Task: estimate the r²SCAN result for Ge2SiC [R3m].
Answer: electronic density of states near the Fermi level (within about 0.2 eV) 0.105 states/eV per atom